{"formula": "rhombohedral CdSeTe4Zn4 (11-20) surface", "sg": "R3m", "case": "6.4 Å thick", "xc": "PBEsol", "ionisation energy [eV]": 5.32}
{"formula": "monoclinic SiSn (100) surface", "sg": "C2", "case": "film thickness: 3.8 Å, termination: H", "xc": "r2SCAN", "ionisation energy [eV]": 6.00}
{"formula": "orthorhombic Pb3S2Se (100) surface", "sg": "Immm", "case": "8.4 Å thick", "xc": "LDA", "ionisation energy [eV]": 4.86}
{"formula": "LaVO4", "sg": "P4/nbm", "case": "(100) surface, 8.6 Å film", "xc": "PBEsol", "ionisation energy [eV]": 7.02}
{"formula": "monoclinic zirconium titanate (001) surface", "sg": "P21", "case": "10.2 Å thick", "xc": "HSE06", "ionisation energy [eV]": 4.84}
{"formula": "rhombohedral rubidium sodium mercury bromide (RbNaHg2Br6)", "sg": "R-3", "case": "(11-20) face, 3.6 Å thick", "xc": "vdW-DF2", "remark": "doubtful: the cells may differ in a second way, such as a distortion that only some of them made, so their differences needn't come from the stated change", "ionisation energy [eV]": 6.67}
{"formula": "orthorhombic Ag2F5H2 (100) surface", "sg": "Immm", "case": "7.1 Å thick", "xc": "LDA", "ionisation energy [eV]": 7.54}
{"formula": "rhombohedral lanthanum zinc chromium oxide (La2ZnCrO6)", "sg": "R-3", "case": "(11-20) face, 11.1 Å thick", "xc": "r2SCAN", "ionisation energy [eV]": 5.14}
{"formula": "SrAuP", "sg": "P63/mmc", "case": "(11-20) surface, 6.5 Å film", "xc": "sX-LDA", "ionisation energy [eV]": 4.20}
{"formula": "rhombohedral Ga4HgSb4Te (11-20) surface", "sg": "R3m", "case": "8.7 Å thick", "xc": "HSE06", "ionisation energy [eV]": 5.03}
{"formula": "tetragonal Cs3FH2 (100) surface", "sg": "I4/mmm", "case": "10.8 Å thick", "xc": "HSEsol", "ionisation energy [eV]": 3.35}
{"formula": "potassium sodium gallium arsenide (K2NaGaAs2)", "case": "(010)-oriented film, thickness ≈ 7 Å", "xc": "HISS", "ionisation energy [eV]": 2.51}
{"formula": "monoclinic potassium bismuth oxide (KBiO2)", "sg": "C2/c", "case": "(100) face, 12.8 Å thick", "xc": "mTASK", "ionisation energy [eV]": 4.83}
{"formula": "NpSeO5", "case": "sheet", "xc": "HISS", "ionisation energy [eV]": 8.85}
{"formula": "AsGeSe", "case": "2D sheet", "xc": "PBEsol", "ionisation energy [eV]": 4.68}
{"formula": "calcium thallium iodide (CaTlI3)", "case": "Cd_{Tl} in a sheet, substituted fraction x = 1/6", "xc": "PBEsol", "remark": "doubtful", "ionisation energy [eV]": 4.40}
{"formula": "calcium tungsten nitride (Ca3W2N6)", "case": "(101)-oriented film, with a thickness of about 8 Å, orientation given in the ordered crystal's own axes", "xc": "HISS", "remark": "doubtful: this k-mesh is coarse for a metal", "ionisation energy [eV]": 5.09}
{"formula": "ZrGeO4", "sg": "I41/a", "case": "(101) surface, 13.3 Å film", "xc": "HSE06", "ionisation energy [eV]": 7.16}
{"formula": "potassium ytterbium sulfide (KYbS2)", "case": "(11-20)-oriented film, around 8 angstroms thick, outermost potassium swapped out for cesium", "xc": "BEEF-vdW", "remark": "4f levels left out", "ionisation energy [eV]": 4.41}
{"formula": "RbAgO2", "sg": "C2/c", "case": "(100) surface, 16.3 Å film", "xc": "HISS", "ionisation energy [eV]": 6.96}
{"formula": "TlInF3", "sg": "I4/mmm", "case": "(100) surface, 8.6 Å film", "xc": "PBEsol", "ionisation energy [eV]": 5.75}
{"formula": "vacancy-ordered double perovskite cesium hexabromostannate (111) surface", "case": "6.2 Å thick", "xc": "PBEsol", "ionisation energy [eV]": 6.31}
{"formula": "stibnite antimony trisulfide", "sg": "Pnma", "case": "2D sheet, 2 layers thick", "xc": "LDA", "ionisation energy [eV]": 5.65}
{"formula": "orthorhombic AsGa3NP (100) surface", "sg": "Imm2", "case": "5.5 Å thick", "xc": "PBEsol", "ionisation energy [eV]": 4.75}
{"formula": "orthorhombic vanadium bismuth oxide (VBiO3)", "sg": "Pnma", "case": "(100) face, 8.4 Å thick", "xc": "LDA+U", "ionisation energy [eV]": 5.02}
{"formula": "RbRuF6", "sg": "R-3m", "case": "(11-20) surface, 11.7 Å film", "xc": "HSE06", "ionisation energy [eV]": 9.69}
{"formula": "cubic potassium hexafluorogermanate (110) surface", "sg": "Fm-3m", "case": "5.8 Å thick", "xc": "r2SCAN", "ionisation energy [eV]": 9.04}
{"formula": "trigonal Al2Ga2NP3 (11-20) surface", "sg": "P3m1", "case": "3.7 Å thick", "xc": "PBEsol", "ionisation energy [eV]": 5.87}
{"formula": "orthorhombic yttrium molybdenum nitride (YMoN3)", "sg": "Ama2", "case": "(010) face, 14.4 Å thick", "xc": "HSE06", "ionisation energy [eV]": 5.32}
{"formula": "Pb3SSeTe", "sg": "C2/m", "case": "(100) surface, 19.5 Å film", "xc": "optB86b-vdW", "ionisation energy [eV]": 4.62}
{"formula": "monoclinic AsS2Sb2", "sg": "C2/m", "case": "2D sheet, 2 layers thick", "xc": "HISS+SOC", "remark": "doubtful: this k-mesh is coarse for a metal", "ionisation energy [eV]": 4.90}
{"formula": "trigonal lithium lanthanum arsenide (Li3LaAs2)", "sg": "P-3m1", "case": "(10-10) face, 11.2 Å thick", "xc": "HSE06", "ionisation energy [eV]": 4.22}